First-principles data

r2SCAN meta-GGA gives Ir₃Au (space group Cmmm) (constrained to the Pt₃Au lattice) a ⟨dNN⟩ of 2.791 Å and an average distance from the Ir site to its 12 nearest neighbors of 2.816 Å. r2SCAN meta-GGA gives TaRh₄Al₅ (space group P4/mmm) (constrained to the TaNi₄Al₅ lattice) a ⟨dNN⟩ of 2.522 Å and an average distance from the Rh site to its 8 nearest neighbors of 2.499 Å. DFT (PBEsol) gives HfTiNb8 (space group Cmmm) (+4.5% biaxial strain in the (010) plane, other dimensions held) a ⟨dNN⟩ of 2.836 Å, a shortest center-to-vertex distance in the Nb coordination polyhedron of 2.781 Å and a longest Nb–X distance (X = first-shell neighbor) of 3.467 Å. r2SCAN meta-GGA predicts that Hf₂RuN₃ (space group Immm) (constrained to the Hf₂NbN₃ lattice) has a ⟨dNN⟩ of 2.212 Å and an average distance from the Ru site to its 6 nearest neighbors of 2.274 Å. r2SCAN meta-GGA gives YMo₅ (space group P4/mmm) (constrained to the ScMo₅ lattice) a ⟨dNN⟩ of 2.719 Å and an average distance from the Y site to its 14 nearest neighbors of 3.074 Å. r2SCAN meta-GGA predicts that ZnGa₂GeN₄ (space group I4̄2m) ((001) plane strained biaxially by +4.5%, remaining dimensions unchanged) has a ⟨dNN⟩ of 1.961 Å, a shortest center-to-vertex distance in the N coordination polyhedron of 1.911 Å and a longest N–X distance (X = first-shell neighbor) of 2.114 Å. r2SCAN meta-GGA gives NbN (space group Cm) (constrained to the WN lattice) a ⟨dNN⟩ of 2.091 Å and an average distance from the Nb site to its 5 nearest neighbors of 2.119 Å. r2SCAN meta-GGA gives SrSc₂O₄ (space group Fd3̄m) (constrained to the CaSc₂O₄ lattice) a ⟨dNN⟩ of 2.128 Å and an average distance from the Sr site to its 4 nearest neighbors of 2.270 Å. DFT (PBEsol) predicts that NiWF₆ (space group R3̄) has a ⟨dNN⟩ of 1.950 Å. r2SCAN meta-GGA predicts that Zr₂WGe₂Si₄ (space group C222) (constrained to the Ta₂WGe₂Si₄ lattice) has a ⟨dNN⟩ of 2.576 Å and an average distance from the Zr site to its 14 nearest neighbors of 2.867 Å. r2SCAN meta-GGA predicts that CdSiAsP (space group I2₁2₁2₁) (constrained to the ZnSiAsP lattice) has a ⟨dNN⟩ of 2.282 Å and an average distance from the Cd site to its 4 nearest neighbors of 2.494 Å. r²SCAN+D3(BJ) predicts that β-GaS (space group P63/mmc) (+2.25% uniaxial strain along [0001], other dimensions held) has a ⟨dNN⟩ of 2.328 Å, a shortest center-to-vertex distance in the Ga coordination polyhedron of 2.328 Å and a longest Ga–X distance (X = first-shell neighbor) of 2.440 Å.